Compound, System, Functional, Remark, Relative decrease in lattice thermal conductivity κ_L at 300 K [%], Additional thermal resistivity at 300 K [m K/kW]
3C-SiC, "Pb(C) center, defect charge +3, spin moment 3 μ_B, concentration 1·10²⁰ cm⁻³, neglecting scattering by free electrons and holes", r²SCAN + T-matrix and Boltzmann transport, this method missed its lab check on dopants that give free carriers; the defect's scattering is probably a little low; leaves out scattering by the defect's spin or reorientation, 71, 4.7
zinc-blende GaAs, "Cr(i) center, defect charge +1, spin moment 5 μ_B, concentration 1·10²⁰ cm⁻³, neglecting scattering by free electrons and holes", HSE06 (partly with r²SCAN force constants) + T-matrix and Boltzmann transport, the same calculation in r2SCAN missed its lab check on dopants that give free carriers; the defect's scattering is probably a little low; leaves out scattering by the defect's spin or reorientation, 38, 13
rutile SnO2, "La(Sn) center, direction-averaged, q = -1, n_def = 1e20 cm⁻³, carrier-phonon scattering not included", r²SCAN + T-matrix and Boltzmann transport, this method missed its lab check on dopants that give free carriers; the defect's scattering is probably a little low, 36, 12